Computed values

O vacancy near the interface of SiO2 on Si(001) under 1.5% biaxial tension, 2-coordinated site (all Si) in amorphous SiO<sub>2</sub>, 2.7 Å away from interface 1 by HSE06 (remark: one site in one model; one charge is only metastable; this method missed its lab check) => transition level above valence band of Si (+1/0) -3.08 eV, transition level below conduction band of Si (+1/0) 3.96 eV, transition level above valence band of amorphous SiO2 (+1/0) 0.61 eV, transition level below conduction band of amorphous SiO2 (+1/0) 6.86 eV